{"formula": "MgBi2Te4", "sg": "R-3m", "xc": "HSE06 with spin-orbit coupling", "calculated Eg [eV]": 0.1}
{"formula": "Cd3LiCsO4", "sg": "Cm", "xc": "r²SCAN", "calculated Eg [eV]": 1.0}
{"formula": "MgSnO4H2", "sg": "P1", "xc": "HSE06", "calculated Eg [eV]": 4.9}
{"formula": "Pb2BiSbO6", "sg": "R3", "xc": "HSE06", "calculated Eg [eV]": 3.0}
{"formula": "GaCa3As3", "sg": "Cmce", "xc": "HSE06", "calculated Eg [eV]": 1.0}
{"formula": "Tl2SiF6", "sg": "Fm-3m", "xc": "r2SCAN0", "calculated Eg [eV]": 7.2}
{"formula": "Au2ThCl6", "sg": "Ibam", "xc": "HSE06", "calculated Eg [eV]": 3.3}
{"formula": "GaBe3AsTe3", "sg": "R3m", "xc": "HSE06", "calculated Eg [eV]": 2.0}